First-principles data

tetragonal hafnium orthosilicate (I4₁/amd), substitutional Cu on the Hf site, charge +1, spin 2, about C1 symmetry, nucleus: O with 1 Si at 1.64 Å, 1 Cu at 1.93 Å and 1 Hf at 2.16 Å, 1.93 Å from the atom with the most spin by r²SCAN on HSE06 geometries (remark: a lower, rearranged state exists) => eQV_zz/h at the ¹⁷O nucleus 5.94 MHz, spin density integrated over the atom's Voronoi cell 0.281 electrons
monoclinic HfO2 (P21/c), La on Hf's site next to Nb on Hf's site, charge +1, spin 1/2, about C1 symmetry, nucleus: O with 1 O at 2.09 Å and 4 Hf at 2.20 to 2.50 Å, with the most spin by r²SCAN on HSE06 geometries => eQV_zz/h at the ¹⁷O nucleus -6.66 MHz, spin density integrated over the atom's Voronoi cell 0.446 electrons
baddeleyite (zirconium oxide), Si–N complex (Si_Zr–N_O), charge +2, spin 1/2, on the O site with 3 Zr at a mean 2.09 Å, about C1 symmetry, nucleus: O with 1 N at 1.36 Å and 2 Zr at 2.08 to 2.20 Å, 1.36 Å from the atom with the most spin by r²SCAN on HSE06 geometries => eQV_zz/h at the ¹⁷O nucleus -10.7 MHz, spin density integrated over the atom's Voronoi cell 0.172 electrons
cubic magnesia (Fm-3m), Li–B complex (Li_Mg–B_Mg), charge -1, spin 1/2, about Cs symmetry, nucleus: O with 1 B at 1.58 Å and 5 Mg at 2.08 to 2.36 Å, 1.58 Å from the atom with the most spin by r²SCAN on HSE06 geometries => eQV_zz/h at the ¹⁷O nucleus -4.40 MHz, spin density integrated over the atom's Voronoi cell 0.041 electrons